Simulation summary

[DFT-HSE06] CsErS2 [R-3m]: total magnetic moment per atom = 0.75 Bohr magnetons per atom